First-principles data

Pm-3m NiAl(110) on Pm-3m ZrIr3(110) by r²SCAN+rVV10 -> W_sep 4.66 J m⁻², shortest interfacial contact distance 2.55 angstrom, work function difference (NiAl minus ZrIr3) 0.07 eV